Calculated properties

Ag5Sn2 (C2/c) / DFT-r2SCAN / E_form 0.06 eV atom⁻¹
Co3RhIr12 (P4/mmm) / DFT-r2SCAN / E_form 0.03 eV atom⁻¹